DFT results

CrB in Cmcm
functional: DFT (r2SCAN)
(ρλ)_max (worst transport axis): 13.1 ×10⁻¹⁶ Ω m²

Mg$_{2}$Si$_{10}$Sr$_{11}$ in C2/m
functional: DFT (r2SCAN)
Sr-4d N(E$_{F}$) per eV per Sr atom: 0.17
Si-3p N(E$_{F}$) per eV per Si atom: 0.10

Br$_{6}$GeV$_{2}$ in C2/m
functional: r2SCAN+U+rVV10
convex hull distance ΔE$_{hull}$: 13 meV/atom
ρ: 4.49 g/cc

AsGaLaRh$_{2}$ in P4/nmm
functional: DFT (r2SCAN)
number of 4p electrons per arsenic atom in filled states: 3.4
barycentre of the filled part of the As 4p band referenced to the Fermi energy: -4.45 eV

monoclinic LiO$_{12}$P$_{3}$V$_{2}$
functional: hybrid DFT (HSE06)
size of the largest magnetic moment inside any vanadium atomic sphere: 0.80 μB

Li2ZnS2 in P3m1
functional: hybrid DFT (HSE06)
calculated direct band gap: 3.34 eV
calculated band gap including spin-orbit coupling: 3.33 eV

BBa$_{2}$Pd$_{6}$Si in R$\bar{3}$m
functional: DFT (r2SCAN)
elastic stiffness constant C$_{11}$: 120 GPa
elastic stiffness constant C$_{12}$: 85.8 GPa
elastic stiffness constant C$_{13}$: 95.1 GPa
elastic stiffness constant C$_{33}$: 136 GPa
elastic stiffness constant C$_{44}$: 23.0 GPa
elastic stiffness constant C$_{14}$: -7.3 GPa

AlTi$_{3}$Zr$_{2}$ in P$\bar{6}$2c
functional: DFT (r2SCAN)
(ρλ)_max (worst transport axis): 26.1 ×10⁻¹⁶ Ω m²